## CPbSiTe (R3m), at 2 GPa
r2SCAN+rVV10 results
a: 3.759 Å
unit cell dimension c: 24.34 Å
ρ$_{calc}$: 6.269 g/cc
average nearest-neighbor distance ⟨d$_{NN}$⟩: 2.117 Å
shortest Pb–neighbor distance in the first coordination shell: 2.402 Å
longest Pb bond length in the first coordination shell: 2.402 Å

## Ba$_{2}$FeHgS$_{4}$ (P4/mmm), +1% biaxial strain in the (110) plane
GGA-PBE results
net spin moment: 0.4 μB per atom

## InScO3 (P63/mmc)
PW91 results
volume: 13 Å^3/atom

## AlBN$_{2}$ (P-6m2), at 3 GPa
PBE+D3(BJ) results
volume change: -8.364 %

## gallium monosulfide, two-dimensional crystal
DFT-LDA results
VBM depth below vacuum: 6.4 eV

## CsCl-type argentous fluoride, -2% biaxial strain in the (001) plane
DFT-LDA results
remark: doubtful
density of states N(E) averaged over approximately E$_{F}$ ± 0.2 eV: 0.147 states/eV per atom

## AgNiZr$_{2}$ (P4/mmm)
GGA-PBEsol results
volume: 17 Å^3/atom

## TaTe$_{8}$W (P422), -1% uniaxial strain along [001]
GGA-PBE results
volume: 30 Å^3/atom